{"compound": "S3Si", "space_group": "#11", "system": "at p = 1.5 GPa", "method": "LDA", "calculated bandgap energy [eV]": 0.00}
{"compound": "InO4V", "space_group": "#88", "system": "shear strain of +3% between the [100] and [001] directions", "method": "PBEsol", "calculated bandgap energy [eV]": 1.60}